{"formula": "Cu2CdSnTe2S2", "sg": "C2", "case": "temperature: 300", "xc": "r2SCAN+rVV10", "lattice thermal conductivity in its best direction at 300 K by the Boltzmann equation in r2SCAN [W/(m K)]": 4.14, "mean lattice thermal conductivity with one isotope of each element at 300 K by the Boltzmann equation in r2SCAN [W/(m K)]": 3.98, "share of the heat-carrying phonons' scattering that is by four-phonon collisions at 300 K by the Boltzmann equation in r2SCAN [%]": 17.3, "free path beyond which half of the heat is carried at 300 K by the Boltzmann equation in r2SCAN [nm]": 101.7, "lattice thermal conductivity along a at 300 K by the Boltzmann equation in r2SCAN [W/(m K)]": 3.83, "lattice thermal conductivity along b at 300 K by the Boltzmann equation in r2SCAN [W/(m K)]": 4.14}
{"formula": "IrSeSn", "sg": "P21/c, no. 14", "case": "temperature: 300", "xc": "r2SCAN+rVV10", "lattice thermal conductivity in its best direction at 300 K by the Boltzmann equation in r2SCAN [W/(m K)]": 15.74, "mean lattice thermal conductivity with one isotope of each element at 300 K by the Boltzmann equation in r2SCAN [W/(m K)]": 15.96, "share of the heat-carrying phonons' scattering that is by four-phonon collisions at 300 K by the Boltzmann equation in r2SCAN [%]": 2.0, "free path beyond which half of the heat is carried at 300 K by the Boltzmann equation in r2SCAN [nm]": 120.3, "lattice thermal conductivity along a at 300 K by the Boltzmann equation in r2SCAN [W/(m K)]": 15.31, "lattice thermal conductivity along b at 300 K by the Boltzmann equation in r2SCAN [W/(m K)]": 15.70}
{"formula": "BaMg2Bi2", "sg": "P-3m1", "case": "temperature: 300", "xc": "r2SCAN", "lattice thermal conductivity in its best direction at 300 K by the Boltzmann equation in r2SCAN [W/(m K)]": 6.75, "mean lattice thermal conductivity with one isotope of each element at 300 K by the Boltzmann equation in r2SCAN [W/(m K)]": 6.63, "share of the heat-carrying phonons' scattering that is by four-phonon collisions at 300 K by the Boltzmann equation in r2SCAN [%]": 20.1, "free path beyond which half of the heat is carried at 300 K by the Boltzmann equation in r2SCAN [nm]": 42.0, "lattice thermal conductivity along a at 300 K by the Boltzmann equation in r2SCAN [W/(m K)]": 6.75, "lattice thermal conductivity along b at 300 K by the Boltzmann equation in r2SCAN [W/(m K)]": 6.75}
{"formula": "F6HfZn", "sg": "Fm-3m, no. 225", "case": "temperature: 300", "xc": "r2SCAN", "lattice thermal conductivity in its best direction at 300 K by the Boltzmann equation in r2SCAN [W/(m K)]": 3.75, "mean lattice thermal conductivity with one isotope of each element at 300 K by the Boltzmann equation in r2SCAN [W/(m K)]": 3.15, "share of the heat-carrying phonons' scattering that is by four-phonon collisions at 300 K by the Boltzmann equation in r2SCAN [%]": 19.0, "free path beyond which half of the heat is carried at 300 K by the Boltzmann equation in r2SCAN [nm]": 9.4, "lattice thermal conductivity along a at 300 K by the Boltzmann equation in r2SCAN [W/(m K)]": 2.84, "lattice thermal conductivity along b at 300 K by the Boltzmann equation in r2SCAN [W/(m K)]": 2.84}